First-principles data

crystal; space group; case; method; remark; ΔE_f [eV]
Ca2PbI6; P-31m; neutral vacant Ca site (VCa), 27-atom cell, from the pure elements; rVV10; -; 6.40
MgZn3Se4; P-43m; neutral vacant Se site (VSe), 32-atom cell, from the pure elements; TM; doubtful: it includes the strain energy of another functional's geometry; 3.70
Fe5Co2Ni; Pm; neutral vacant Co site (VCo) (8-fold site), 32-atom cell, from the pure elements; PET-OMat-S (machine-learned potential); -; 1.80
CaAuZn2Ge; I4mm; neutral Ca-on-Au antisite defect (CaAu), 25-atom cell, from the pure elements; r2SCAN+SOC; -; 2.17
Sc4RuCu2Zn; R-3m; neutral Sc vacancy (next to 4 Cu, 3 Ru, 6 Sc and 1 Zn), 32-atom cell, from the pure elements; r²SCAN; -; 3.06
KMg2Cd2As3; R-3m; neutral Ar at an interstitial site (Ar(i)), 32-atom cell, from the pure elements; GGA-PBEsol; -; 2.11
Sr2CdO3; Immm; neutral O vacancy (site 2 of 2), 30-atom cell, from the pure elements; r²SCAN; -; 4.86
SnSi2Ge3; P63mc; neutral Si-on-Ge antisite (next to 3 Si and 1 Sn), 36-atom cell, from the pure elements; BEEF-vdW; doubtful: it includes the strain energy of another functional's geometry; 0.04
ScInAl2N4; P3m1; neutral vacant Al site (VAl) (site 3 of 4), 48-atom cell, from the pure elements; MACE-MPA-0 (machine-learned potential); -; 7.63
Sr4Sb3; I-43d; neutral vacant Sb site (VSb), 28-atom cell, Sr-rich; r²SCAN; -; -2.25
Li2MgGeTe4; I-4; neutral Cu at an interstitial site (Cu(i)), 32-atom cell, from the pure elements; r²SCAN; -; 1.12
Ba3SnN; P63/mmc; neutral Ba vacancy, 30-atom cell, from the pure elements; PET-OMat-S (machine-learned potential); -; 2.39
Y3NiGa3Sn2; P31m; neutral Y-on-Ga antisite defect (YGa), 27-atom cell, from the pure elements; r²SCAN; -; 0.54
SrIrGe3; I4mm; neutral vacant Ir site (VIr), 25-atom cell, from the pure elements; r²SCAN; -; 2.33
Nb3Ru; P4/mmm; neutral Ru vacancy, 32-atom cell, Ru-rich; PET-MAD-S 1.6 (machine-learned potential); -; 3.09
CaZn4Al2; I4/mmm; neutral N at an interstitial site (N(i)), 28-atom cell, from the pure elements; GGA-PBEsol; -; -0.49
Pd6CuBi; P4/mmm; neutral Pd-on-Bi antisite defect (PdBi), 32-atom cell, from the pure elements; PET-MAD-S 1.6 (machine-learned potential); -; 1.03
Sc5InN6; Pmmm; neutral vacant Sc site (VSc) (site 2 of 3), 48-atom cell, from the pure elements; r²SCAN; -; 10.05
Sr2Cu4AsSb3; P-4m2; neutral As-on-Sb antisite (4-fold site), 30-atom cell, from the pure elements; GGA-PBEsol; -; -0.26
In2AlAsSb2; P3m1; neutral vacant Sb site (VSb) (site 3 of 4), 36-atom cell, from the pure elements; SCAN+rVV10; doubtful: it includes the strain energy of another functional's geometry; 3.26
RhPdCu6; P4/mmm; neutral Cu vacancy (next to 8 Cu and 4 Rh), 32-atom cell, from the pure elements; GGA-PBEsol; -; 1.66
Pt3B; P2221; neutral vacant Pt site (VPt) (site 2 of 3), 32-atom cell, Pt-rich; PET-OMAD-S (machine-learned potential); -; 1.47
SnSi7C8; C2; neutral vacant Si site (VSi) (site 4 of 4), 48-atom cell, from the pure elements; r2SCAN+D3(BJ); -; 7.99
CaIn2SnO6; R3; neutral interstitial Ca (Ca(i)), 30-atom cell, from the pure elements; LDA; doubtful: it includes the strain energy of another functional's geometry; -0.90
Sr4Bi2O; P21/m; neutral Sr vacancy (site 3 of 3), 28-atom cell, from the pure elements; r2SCAN+D3(BJ)-ATM; doubtful: it includes the strain energy of another functional's geometry; 3.45
Ag3GeS4; Pmn21; neutral vacant S site (VS) (site 2 of 3), 32-atom cell, from the pure elements; r²SCAN; -; 0.86
Hf2Ti4In2C; I4/mmm; neutral interstitial Hf (Hf(i)), 36-atom cell, from the pure elements; HSE; doubtful: it includes the strain energy of another functional's geometry; 4.58
InGaPSb; I212121; neutral Ga-on-Sb antisite defect (GaSb), 32-atom cell, from the pure elements; PET-MAD-S 1.6+D3(BJ) (machine-learned potential); -; 1.28
Cs2NbClI5; I4mm; neutral I vacancy (site 2 of 2), 36-atom cell, from the pure elements; mBEEF; doubtful: it includes the strain energy of another functional's geometry; 1.51
TlIO3 (thallous iodate); R3m; neutral vacant I site (VI), 45-atom cell, from the pure elements; r²SCAN; -; 5.03
Sn3Pt2S8Se2; P3m1; neutral vacant S site (VS) (site 4 of 8), 60-atom cell, from the pure elements; r2SCAN+rVV10; doubtful: it includes the strain energy of another functional's geometry; 2.46
Ti4P3; I-43d; neutral vacant Ti site (VTi), 28-atom cell, P-rich; GGA-PBEsol; -; 0.14